First-principles data

When Mg14AgIn (P3m1, no. 156) is calculated with r2SCAN, the density is 2.70 g/cm³, the energy above competing phases is 16 meV/atom, the cohesive energy is 1.87 eV/atom and the states at Fermi level is 0.31 per eV per atom.

When ErAgGe (P-62m, no. 189) is calculated with r2SCAN, the density is 9.60 g/cm³, the energy above competing phases is -70 meV/atom and the states at Fermi level is 0.10 per eV per atom.

We ran r2SCAN on LaSc2O4 (Cmcm) and found that its density is 5.46 g/cm³, its energy above competing phases is 71 meV/atom, its cohesive energy is 6.93 eV/atom and its states at Fermi level is 0.20 per eV per atom.

When Mn5As4 (Cmc2_1, no. 36) is calculated with r2SCAN, the density is 6.13 g/cm³, the energy above competing phases is 22 meV/atom, the cohesive energy is 3.48 eV/atom and the states at Fermi level is 0.35 per eV per atom.